First-principles data

We ran LAK on a freestanding sheet of CrAsS4 (remark: not the ground state; doubtful: it includes the strain energy of another functional's geometry) and found that its formation energy per atom is -0.46 eV atom⁻¹.
We ran PBEsol+D3(BJ) on a sheet of In2SeS in Cm (2 layers) (remark: doubtful) and found that its ionization energy is 5.79 eV.
When the (100) surface of WMoSi4 in Cmmm (4.6 Å film) is calculated with DFT (PBE), the γ_surf is 2.18 J/m^2.
We ran BLYP on a ZrMoN2(11-20) slab in P-6m2 (9.0 Å slab) and found that its mean density of states in a window of roughly ±0.2 eV centred on EF is 0.700 states/eV per atom.
When a neutral vacancy on the Zn sublattice in Mg2CdZnO4 in P3m1 (32-atom host supercell, chemical potentials taken from the elemental phases) is calculated with DFT (PBEsol), the formation energy is 5.81 eV.
We ran r2SCAN meta-GGA on Si-site Sb in Ge2SiC in P-4m2 (on 1 of 8 sublattice sites) and found that its ΔE_sub is 1.36 eV.
In the lab, Na (Im-3m) shows a shear modulus of 2.52 GPa (bcc), a Young's modulus of 6.8 GPa (bcc), a C11 of 7.32 GPa (single crystal, 298 K), a C12 of 6.22 GPa (cubic, single crystal, 299 K) and a C44 of 4.2 GPa (cubic, single crystal, 298 K, adiabatic). When sodium in Im-3m is calculated with DFT (PBEsol), the mean density of states in a window of roughly ±0.4 eV centred on EF is 0.463 states/eV per atom, the shear modulus (VRH average) is 3.09 GPa, the Hill Young's modulus EH is 8.26 GPa, the C11 is 9.50 GPa, the C12 is 7.78 GPa and the C44 is 6.73 GPa.
Experimentally, Mn2P (P-62m) has an ordered moment of 0.02 μB (hexagonal, for Mn, 4.2 K, Mn I site). We ran DFT-LDA on dimanganese phosphide in P-62m and found that its mean density of states in a window of roughly ±0.4 eV centred on EF is 0.852 states/eV per atom, its spin polarization near the Fermi level is 28.60 % and its largest on-site spin moment is 2.734 μ_B.
Experiment gives GeTe (R3m) a formation enthalpy of -7.8 kcal/mol (298 K). We ran DFT (PBEsol) on germanium telluride in P6_3/mmc and found that its formation energy per atom is -0.04 eV atom⁻¹.
We ran DFT (PBE) on a Sn2Si3CGe4(0 1 0) slab in Imm2 (6.0 Å slab) and found that its γ_surf is 0.85 J/m^2.
When an In5As3Sb2(1 0 0) slab in I-4m2 (8.9 Å slab) is calculated with DFT-LDA, the ionization energy is 4.73 eV.
When a neutral Si-on-N antisite in willemite-II silicon nitride (supercell of 28 atoms, under silicon-rich conditions) is calculated with RPBE (remark: doubtful: it includes the strain energy of another functional's geometry), the formation energy is 6.31 eV.
We ran MACE-MPA-0 (machine-learned potential) on the (001) surface of ScBN2 in C2/m (9.9 Å film) and found that its γ_surf is 0.60 J/m^2.
We ran DFT (PBE) on an indium(0 0 1) slab in Im-3m (9.5 Å slab) and found that its average nearest-neighbour interatomic distance is 3.238 Å, its slab thickness between the outermost nuclei is 7.190 Å and its shortest interatomic distance is 3.221 Å.
When a neutral vacancy on the Si sublattice (next to 4 Si) in SnSi3 in P3m1 (supercell of 36 atoms, under silicon-rich conditions) is calculated with DFT (PBEsol) (remark: doubtful), the formation energy is 0.76 eV.
When Bi-site Cd in a sheet of BiSbTe3 (on 1 of 4 sublattice sites) is calculated with DFT (PBE) (remark: doubtful), the electron work function is 5.18 eV.